First-principles data

formula & space group & method & result & observed \\
\hline
CoGe2Rh4 & P4/mmm, #123 & r²SCAN & calculated density 10.32 g/cm3; decomposition energy ΔEd (compound minus competing phases) 36 meV atom⁻¹; cohesive energy 5.26 eV atom⁻¹; density of states at the Fermi level 0.41 per eV per atom & - \\
Au2Hf6Os5 & I4/mmm, #139 & r²SCAN & calculated density 17.78 g/cm3; cohesive energy 7.28 eV atom⁻¹; density of states at the Fermi level 0.196 per eV per atom & - \\
N16Y7Zr8 & R-3m, #166 & r²SCAN & calculated density 6.39 g/cm3; decomposition energy ΔEd (compound minus competing phases) 50 meV atom⁻¹; cohesive energy 6.77 eV atom⁻¹; density of states at the Fermi level 0.18 per eV per atom & - \\
silicon (Si) & P-31m, #162 & r²SCAN & calculated density 2.19 g/cm3; decomposition energy ΔEd (compound minus competing phases) 94 meV atom⁻¹; cohesive energy 4.57 eV atom⁻¹ & Si (Fd-3m): cohesive energy 450 kJ/mol, or 4.66 eV per atom (heat of vaporisation); Si (diamond cubic, Fd-3m): density 2329 kg/m³ (298 K) \\
K24Mg3InI32 & Fm-3m & r²SCAN+rVV10 & calculated density 3.23 g/cm3; decomposition energy ΔEd (compound minus competing phases) 28 meV atom⁻¹; cohesive energy 2.82 eV atom⁻¹ & - \\
HfSi & Cmcm & r²SCAN & calculated density 10.17 g/cm3; decomposition energy ΔEd (compound minus competing phases) -81 meV atom⁻¹; cohesive energy 6.37 eV atom⁻¹; density of states at the Fermi level 0.22 per eV per atom & HfSi (FeB type, Pnma): density 10.27 g/cm³ \\
antiperovskite OSnSr3 & Pm-3m, #221 & r²SCAN+rVV10 & calculated density 4.92 g/cm3; decomposition energy ΔEd (compound minus competing phases) -65 meV atom⁻¹; cohesive energy 4.17 eV atom⁻¹ & density 4.78 g/cm³ (perovskite type) \\
Ge4Te3Se & R3m & r²SCAN+rVV10 & calculated density 5.90 g/cm3; decomposition energy ΔEd (compound minus competing phases) 47 meV atom⁻¹; cohesive energy 3.36 eV atom⁻¹ & - \\